Simulation summary

VW<sub>2</sub>Si<sub>6</sub> in C222, neutral interstitial C atom, supercell size: 36 atoms
functional: r²SCAN
D(E) averaged from about 0.4 eV below to about 0.4 eV above E<sub>F</sub>: 0.226 states/eV per atom

Hf<sub>3</sub>AlN in Cmcm, Ta at the Hf position (15-fold site), 1 in every 18 substituted
functional: r²SCAN
D(E) averaged from about 0.4 eV below to about 0.4 eV above E<sub>F</sub>: 0.442 states/eV per atom

CaAg<sub>2</sub>In<sub>2</sub> in Fmmm, Ga at the In position (5-fold site), 1 in every 12 substituted
functional: SG4
D(E) averaged from about 0.4 eV below to about 0.4 eV above E<sub>F</sub>: 0.446 states/eV per atom

MAX-phase Ti<sub>2</sub>GaN, Pb at the Ti position, doped with 6.25% lead
functional: optB88-vdW
D(E) averaged from about 0.4 eV below to about 0.4 eV above E<sub>F</sub>: 0.463 states/eV per atom

Ta<sub>3</sub>WO<sub>6</sub> in R3, vanadium at the Ta position (site 3 of 3), 1 in every 12 substituted
functional: r²SCAN
remark: doubtful: the cells may differ in a second way, such as a distortion that only some of them made, so their differences needn't come from the stated change
D(E) averaged from about 0.4 eV below to about 0.4 eV above E<sub>F</sub>: 0.254 states/eV per atom

Ru<sub>4</sub>Cu<sub>3</sub>Al<sub>7</sub> in P4/mmm, Ga at the Al position (site 3 of 4), doped with 14.3% gallium
functional: HSE
D(E) averaged from about 0.4 eV below to about 0.4 eV above E<sub>F</sub>: 0.224 states/eV per atom

TaPd9Ga2 in P4/mmm, Hg substituting for Ga, 1 in 8
functional: vdW-DF2
D(E) averaged from about 0.4 eV below to about 0.4 eV above E<sub>F</sub>: 0.496 states/eV per atom

Hf<sub>2</sub>TiTe<sub>6</sub> in P-3m1
functional: SCAN
D(E) averaged from about 0.4 eV below to about 0.4 eV above E<sub>F</sub>: 0.325 states/eV per atom

Zr<sub>2</sub>CuS<sub>4</sub> in I4<sub>1</sub>/amd, neutral Cu vacancy, supercell size: 28 atoms
functional: GGA-PBEsol
D(E) averaged from about 0.4 eV below to about 0.4 eV above E<sub>F</sub>: 0.345 states/eV per atom

ZnV<sub>2</sub>O<sub>4</sub> in I4<sub>1</sub>/amd, Mg at the Zn position, 1 in every 4 substituted
functional: LDA
remark: not the ground state
D(E) averaged from about 0.4 eV below to about 0.4 eV above E<sub>F</sub>: 0.703 states/eV per atom
spin polarization near E<sub>F</sub>: 68.19 %
total spin moment m<sub>s</sub> of the cell: 14.97 Bohr magnetons
largest local magnetic moment (spin contribution): 1.705 Bohr magnetons

Mg<sub>3</sub>IrCu<sub>2</sub> in P-3m1, neutral Cu-on-Mg antisite defect (next to 5 Cu and 3 Ir), supercell size: 48 atoms
functional: r2SCAN+rVV10+SOC
D(E) averaged from about 0.4 eV below to about 0.4 eV above E<sub>F</sub>: 0.312 states/eV per atom

La<sub>3</sub>Pd<sub>2</sub>Si<sub>2</sub>N<sub>3</sub> in I4/mmm, Ga at the Si position, 1 in every 10 substituted
functional: HSE
D(E) averaged from about 0.4 eV below to about 0.4 eV above E<sub>F</sub>: 0.265 states/eV per atom